YLuV₂O₈ (#82)
functional: HSE
remark: without LO-TO splitting
maximum zone-center phonon frequency (no LO-TO splitting): 875 cm^-1

CsRbK₂Cl₄ (#10)
functional: PET-OMat-S+D3(BJ) (machine-learned potential)
remark: without LO-TO splitting
maximum zone-center phonon frequency (no LO-TO splitting): 153 cm^-1